First-principles data

- Na5Al3F14(100) slab [P4/mnc, tetragonal], terminated by a half layer of F over 2 Na, from the bulk band edges: r²SCAN E_vac − E_VBM 7.79 eV
- LaZnSbO(101) slab [P4/nmm, tetragonal], terminated by La over ZnO, from the bulk band edges: HSE06 E_vac − E_VBM 2.89 eV
- Ba2HfS4(001) slab [I4/mmm, tetragonal], terminated by S over Ba, from the bulk band edges: HSE06 E_vac − E_VBM 4.93 eV
- La2O2(O2) [C2/m, monoclinic], (201) surface plane, terminated by O over La, from the bulk band edges: HSE06 E_vac − E_VBM 5.75 eV
- ordered Ga0.125Al0.875N(021) slab [Cm, monoclinic], terminated by Al4N4 over GaAl3N4, from the bulk band edges: r²SCAN E_vac − E_VBM 6.14 eV
- Ba4Cu2O7(001) slab [P21/c, monoclinic], terminated by O over Ba, O and Cu, from the bulk band edges: r²SCAN E_vac − E_VBM 4.16 eV
- hexagonal LaBr3(21-30) slab, terminated by 2 Br over Br and La, from the bulk band edges: HSE06 E_vac − E_VBM 7.89 eV
- double perovskite NaNd2IrO6(001) slab, terminated by 0.5 O (out of 2 O) over NdO, NdO, 2 O, NaIr, 2 O, NdO, NdO, 2 O and NaIr, from the bulk band edges: HSE06 (remark: 4f levels left out) E_vac − E_VBM 5.70 eV
- Ruddlesden–Popper Sr3Ti2O7(001) slab [I4/mmm, tetragonal], terminated by O over Sr, from the bulk band edges: r²SCAN E_vac − E_VBM 3.96 eV
- C10H8N6Se2Zn [Cmce], (130) surface, ending in H over HSe, 2 C (out of C4H2N), N, C, CH (out of C4H2N), H, N, Zn, HSe, C3HN (out of C4H2N), N, C, N, C3H2N (out of C4H2N), Se (out of HSe), H, N, Zn, N and HSe, from the bulk band edges: HSE06 E_vac − E_VBM 6.35 eV
- AgAlTeS(101) slab [I212121, orthorhombic], terminated by Te over Al, from the bulk band edges: HSE06 E_vac − E_VBM 5.95 eV
- SiC(10-12) slab [P63mc, hexagonal], terminated by C (out of Si2C) over Si, C (out of SiC), Si, C (out of SiC2), C (out of SiC), a half layer of Si, Si, SiC, Si, 2 C, C (out of SiC), Si2C, Si, Si, C, 2 C, SiC, 2 Si, Si and C, from the bulk band edges: r²SCAN E_vac − E_VBM 6.17 eV [experimental value: SiC (phase not stated): ionisation energy 6.5 eV (approximate value)]
- ordered In0.125Ga0.875As(100) slab [F-43m, cubic], terminated by a half layer of Ga over 4 As, from the bulk band edges: r²SCAN E_vac − E_VBM 4.80 eV
- SrSnS3(100) slab [Pnma, orthorhombic], terminated by S over Sr, from the bulk band edges: r²SCAN E_vac − E_VBM 6.12 eV
- BaNi3V2O8(OH)2(0001) slab [R-3m, rhombohedral], terminated by a half layer of BaO2 over H, from the bulk band edges: r2SCAN+U E_vac − E_VBM 5.23 eV
- Cu2CdSnTe4(110) slab [I-42m, tetragonal], terminated by Cu2Te2 over CdSnTe2, from the bulk band edges: r2SCAN+rVV10 E_vac − E_VBM 5.22 eV